DFT results

## tetragonal LiGdF$_{4}$ (I4$_{1}$/a)
r²SCAN+D3 results
remark: in its own antiferromagnetic order
total magnetic moment per atom: 0.00 μ_B/atom

## perovskite MgNi$_{3}$C
HSE06+D3 results
total magnetic moment per atom: 0.17 μ_B/atom

## orthorhombic TiPd martensite
r²SCAN+rVV10 results
remark: in its own antiferromagnetic order
total magnetic moment per atom: 0.00 μ_B/atom

## NbSe3 (P21/m)
DFT-LDA results
total magnetic moment per atom: 0.00 μ_B/atom